aluminum orthotantalate (AlTaO<sub>4</sub>) (space group P2/c)
functional: HSE06
calculated smallest direct gap: 5.524 eV